Task: estimate the DFT (r2SCAN) result for barium strontium tin oxide (BaSr$_2$SnO$_5$) (Immm).
Answer: electron effective mass m$_e$* along the a direction 0.37 mₑ, electron effective mass along [001] 0.38 mₑ and electron effective mass along the b axis 0.46 mₑ

Task: estimate the DFT (r2SCAN) result for Ru2Si3 (Pbcn).
Answer: electron effective mass along [001] 0.52 mₑ, electron effective mass along the b axis 2.4 mₑ and electron effective mass m$_e$* along the a direction 3.6 mₑ
Experiment gives Ru2Si3 (Pbcn) an electron mass of 3.9 m_e (orthorhombic, derived from temperature dependence of transport, Hall mobility and Seebeck).

Q: What does r2SCAN+rVV10 give for CuHP2O6 (C2/c)?
A: The electron effective mass m$_e$* along the a direction is 0.54 mₑ, the electron effective mass along the b axis is 1.0 mₑ and the m$_e$* (⊥ ab) is 1.2 mₑ.

Q: What does r2SCAN+rVV10 give for C$_{16}$H$_{13}$FN$_2$O$_6$ (P2$_1$)?
A: The electron effective mass along the b axis is 6.7 mₑ.

Q: What does r2SCAN+U+rVV10 give for Ag2CdMnBr6 (R3)?
A: The effective mass of electrons in the (001) plane is 0.26 mₑ and the electron effective mass along [001] is 0.27 mₑ.

Task: estimate the r2SCAN+U+rVV10 result for C$_4$H$_{12}$Cu$_3$Mo$_2$N$_2$O$_{10}$ (P$\bar{1}$).
Answer: effective mass of electrons at an angle of 3° to the crystallographic a axis 42 mₑ

Task: estimate the r2SCAN+rVV10 result for Na3Sr2UTe6 (#12).
Answer: electron effective mass along the b axis 3.3 mₑ, CB effective mass m$_e$* at 7° from the a* direction 3.9 mₑ and effective electron mass at 7° to the c direction 5.5 mₑ

Task: estimate the r2SCAN+rVV10 result for indium tin fluoride (InSnF$_3$) (Cmc2$_1$).
Answer: electron effective mass along [001] 0.55 mₑ, electron effective mass m$_e$* along the a direction 0.60 mₑ and electron effective mass along the b axis 0.65 mₑ

Q: What does DFT (r2SCAN) give for yttrium indium tungsten oxide (YInWO$_6$) (P4$_2$nm)?
A: The effective mass of electrons in the (001) plane is 2.8 mₑ and the electron effective mass along [001] is 1.4 mₑ.

Q: What does DFT (r2SCAN) give for CeGdCu$_2$O$_2$S$_2$ (P4mm)?
A: The effective mass of electrons in the (001) plane is 0.85 mₑ.

Task: estimate the r2SCAN+U result for cesium uranium bromide (CsUBr$_6$) (R$\bar{3}$m).
Answer: effective mass of electrons in the (001) plane 3.5 mₑ and electron effective mass along [001] 39 mₑ

Q: What does DFT (r2SCAN) give for Tl$_2$TiCl$_2$F$_4$ (C2/m)?
A: The electron effective mass m$_e$* along the a direction is 7.7 mₑ and the electron effective mass along the b axis is 17 mₑ.